| Formula | Space group | Method | Remark | Mixing energy relative to AlP and GaP in the F-43m structure [meV per atom] |
|---|---|---|---|---|
| ordered Al0.5Ga0.5P | P-4m2, no. 115 | LDA | doubtful: it includes the strain energy of another functional's geometry | 4.366 |